Calculated properties

Calculations on B27-TiB (+2.25% shear strain between [100] and [001]) with DFT (LDA) yield a density of electronic states g(E) within roughly 0.2 eV on either side of the Fermi level of 0.514 states/eV per atom.

With DFT-PBE, we obtain for AlB2-type TiB2 (at 8 GPa) a density of electronic states g(E) within roughly 0.2 eV on either side of the Fermi level of 0.127 states/eV per atom.

Calculations on Ti2PbC (P63/mmc) with SCAN yield a density of electronic states g(E) within roughly 0.2 eV on either side of the Fermi level of 0.489 states/eV per atom.

Calculations on TiTaCN (R3m) with DFT (LDA) yield a density of electronic states g(E) within roughly 0.2 eV on either side of the Fermi level of 0.316 states/eV per atom and a ⟨vF⟩ of 7.049 10⁵ m/s.

With DFT-PBEsol, we obtain for LaIrP (I41md) (-2.25% biaxial strain in the (110) plane, other dimensions held) a density of electronic states g(E) within roughly 0.2 eV on either side of the Fermi level of 0.633 states/eV per atom, a ΔE vs. the undeformed cell of 22.85 meV atom⁻¹ and a mean in-plane stress σ∥ (positive = tensile) of -8.528 GPa.

Calculations on TiNb2CN2 (P3m1) with DFT-r2SCAN yield a density of electronic states g(E) within roughly 0.2 eV on either side of the Fermi level of 0.445 states/eV per atom.

Calculations on α-ThSi2-type LaSi2 (I41/amd) (+4.5% shear strain between [110] and [001]) with DFT-PBE yield a density of electronic states g(E) within roughly 0.2 eV on either side of the Fermi level of 0.499 states/eV per atom, a ΔE vs. the undeformed cell of 5.816 meV atom⁻¹ and a shearing stress of 1.873 GPa.

With r²SCAN+D3(BJ), we obtain for TiRu2Al (P4/mmm) (+3% uniaxial strain along [001]) a density of electronic states g(E) within roughly 0.2 eV on either side of the Fermi level of 0.564 states/eV per atom, a ⟨vF⟩ of 4.149 10⁵ m/s, a ΔE vs. the undeformed cell of 12.09 meV atom⁻¹ and an axial stress under uniaxial loading (tensile positive) of 9.440 GPa.

With DFT-PBEsol, we obtain for Hf2MnNi (P4/mmm) (on the lattice of Hf2RuNi) a density of electronic states g(E) within roughly 0.2 eV on either side of the Fermi level of 0.751 states/eV per atom and a ⟨vF⟩ of 3.511 10⁵ m/s.

Calculations on SrIn2 (P63/mmc) (-1% uniaxial strain along [1-100]) with PW91 yield a density of electronic states g(E) within roughly 0.2 eV on either side of the Fermi level of 0.167 states/eV per atom.

With DFT (LDA), we obtain for zinc-blende Sn0.5Ge0.5 (remark: doubtful) a density of electronic states g(E) within roughly 0.2 eV on either side of the Fermi level of 0.054 states/eV per atom.

Calculations on SnBiF (P-6m2) (on the lattice of SnSbF) with WC yield a density of electronic states g(E) within roughly 0.2 eV on either side of the Fermi level of 0.466 states/eV per atom and a ⟨vF⟩ of 7.353 10⁵ m/s.